compound  symmetry  case  method  remark  result
Mg2Sc2Cu  I4/mmm  uniaxially strained by -0.5% along [100]  PBEsol  -  minimum optical phonon frequency ω_min at the Γ point (imaginary modes negative) 122.7 cm^-1
ScRuCo2C  P4/mmm  -  PET-OMat-S (machine-learned potential)  without LO-TO splitting  highest-frequency Γ mode without LO–TO splitting 545 cm^-1
Mg2AuCu  P4/mmm  -  PET-OMAD-S (machine-learned potential)  without LO-TO splitting  highest-frequency Γ mode without LO–TO splitting 287 cm^-1
LaRhNiZn  R3m  -  HSE03  -  calculated electronic band gap 0.00 eV
BeLi2Br4  I-42m  -  HSEsol  -  calculated electronic band gap 6.27 eV
Ti2TaSi2  P4/mbm  -  revTPSS  -  density of electronic states g(E) within roughly 0.2 eV on either side of the Fermi level 0.426 states/eV per atom
Ta2ZrWC3  R3m  -  PBEsol  -  C33 486.1 GPa; C44 93.39 GPa; νH 0.309; longitudinal wave speed cL in a polycrystal 5.902 km s⁻¹; S-wave velocity of the polycrystalline material 3.105 km s⁻¹; Debye temperature ΘD from the average sound velocity 447.7 K
Ta2WN3  Amm2  -  PBEsol  without LO-TO splitting  highest-frequency Γ mode without LO–TO splitting 599 cm^-1